Calculated properties

Calculations on a neutral Nb-on-Mo antisite in CMoNNb (No. 187) (32 atoms per supercell) with r2SCAN yield a mean outward shift of the defect site's first shell of neighbours of 0.022 Å and a largest shift of a host atom of 0.032 Å.

With r2SCAN, we obtain for a neutral P vacancy (4-fold site) in AlLa2Ni4P3 (No. 115) (30 atoms per supercell) a mean outward shift of the defect site's first shell of neighbours of 0.217 Å and a largest shift of a host atom of 0.222 Å.

Calculations on a neutral Ni-on-P antisite in Ni6P2Sr (No. 123) (36 atoms per supercell) with r2SCAN yield a mean outward shift of the defect site's first shell of neighbours of -0.133 Å and a largest shift of a host atom of 0.406 Å.

With r²SCAN+rVV10, we obtain for a neutral Mo vacancy in Mo2S8TaZr (No. 187) (36 atoms per supercell) a mean outward shift of the defect site's first shell of neighbours of 0.076 Å and a largest shift of a host atom of 0.344 Å.

Calculations on a neutral Ca-on-Sr antisite in AuCaSi3Sr (No. 69) (24 atoms per supercell) with r2SCAN yield a mean outward shift of the defect site's first shell of neighbours of -0.028 Å and a largest shift of a host atom of 0.040 Å.

Calculations on a neutral Sc vacancy (next to 10 Al, 2 Sc and 2 Zn) in Sc2ZnAl3 (Pmm2) (36-atom cell) with r2SCAN yield a mean outward shift of the defect site's first shell of neighbours of -0.014 Å and a largest shift of a host atom of 0.173 Å.

With r2SCAN, we obtain for a neutral O vacancy (site 2 of 4) in ordered Mg0.75Zn0.25O (No. 12) (32 atoms per supercell) a mean outward shift of the defect site's first shell of neighbours of -0.041 Å and a largest shift of a host atom of 0.261 Å.

Calculations on a neutral Co-on-Zn antisite in CoGa2Sc4Zn (No. 166) (32 atoms per supercell) with r2SCAN yield a mean outward shift of the defect site's first shell of neighbours of -0.029 Å and a largest shift of a host atom of 0.056 Å.

Calculations on a neutral O vacancy (next to 1 Cr, 4 Mg and 1 Ni) in CrMg6NiO8 (No. 123) (32 atoms per supercell) with r2SCAN yield a mean outward shift of the defect site's first shell of neighbours of -0.053 Å and a largest shift of a host atom of 0.327 Å.

Calculations on a neutral Ag vacancy in AgCo2Cu (No. 139) (36 atoms per supercell) with r2SCAN yield a mean outward shift of the defect site's first shell of neighbours of -0.105 Å and a largest shift of a host atom of 0.281 Å.

Calculations on a neutral Al-on-P antisite (site 2 of 3) in ordered In0.5Al0.5BP2 (No. 25) (32 atoms per supercell) with r2SCAN yield a mean outward shift of the defect site's first shell of neighbours of 0.220 Å and a largest shift of a host atom of 0.383 Å.

Calculations on a neutral Cu-on-Zn antisite in Cu2I4Zn (No. 111) (28 atoms per supercell) with r2SCAN yield a mean outward shift of the defect site's first shell of neighbours of -0.032 Å and a largest shift of a host atom of 0.050 Å.

Calculations on a neutral Ga vacancy (site 2 of 6) in InGa6AlN8 (P3m1) (48-atom cell) with r2SCAN yield a mean outward shift of the defect site's first shell of neighbours of 0.251 Å and a largest shift of a host atom of 0.263 Å.

Calculations on a neutral Sn vacancy in Ge2Si3Sn (No. 119) (30 atoms per supercell) with r2SCAN yield a mean outward shift of the defect site's first shell of neighbours of -0.439 Å and a largest shift of a host atom of 0.566 Å.

With r2SCAN, we obtain for a neutral Ru vacancy (site 1 of 3) in AuGa6Ru5 (No. 71) (24 atoms per supercell) a mean outward shift of the defect site's first shell of neighbours of -0.038 Å and a largest shift of a host atom of 0.088 Å.

Calculations on a neutral Pd vacancy (next to 4 Pd and 8 Zn) in Pd3TiZn2 (No. 123) (24 atoms per supercell) with r2SCAN yield a mean outward shift of the defect site's first shell of neighbours of -0.042 Å and a largest shift of a host atom of 0.063 Å.

Calculations on a neutral Cu-on-Ir antisite (next to 12 Ir) in CuIr3 (No. 123) (32 atoms per supercell) with r2SCAN yield a mean outward shift of the defect site's first shell of neighbours of -0.011 Å and a largest shift of a host atom of 0.020 Å.

With r2SCAN, we obtain for a neutral N vacancy (next to 3 Nb and 3 W) in N3NbTiW (No. 156) (24 atoms per supercell) a mean outward shift of the defect site's first shell of neighbours of -0.006 Å and a largest shift of a host atom of 0.035 Å.

Calculations on a neutral Ni-on-Pd antisite in NiPd2Zn (No. 225) (32 atoms per supercell) with r2SCAN yield a mean outward shift of the defect site's first shell of neighbours of -0.060 Å and a largest shift of a host atom of 0.080 Å.

Calculations on a neutral Zn-on-Sn antisite (4-fold site) in CaSn2Zn2 (No. 129) (30 atoms per supercell) with r2SCAN yield a mean outward shift of the defect site's first shell of neighbours of -0.179 Å and a largest shift of a host atom of 0.205 Å.

Calculations on a neutral Ni vacancy (4-fold site) in Ni3PtSi4Zr2 (No. 115) (40 atoms per supercell) with r2SCAN yield a mean outward shift of the defect site's first shell of neighbours of -0.124 Å and a largest shift of a host atom of 0.125 Å.

With PBEsol, we obtain for a neutral Mn-on-La antisite in GeLaMn (No. 129) (24 atoms per supercell) a mean outward shift of the defect site's first shell of neighbours of -0.083 Å and a largest shift of a host atom of 0.282 Å.

With r2SCAN, we obtain for a neutral N vacancy (site 1 of 2) in Ga5AlN2P4 (Cm) (36-atom cell) a mean outward shift of the defect site's first shell of neighbours of 0.059 Å and a largest shift of a host atom of 0.495 Å.

Calculations on a neutral Mg-on-Pd antisite in Mg3Pd (No. 185) (24 atoms per supercell) with r2SCAN yield a mean outward shift of the defect site's first shell of neighbours of 0.074 Å and a largest shift of a host atom of 0.155 Å.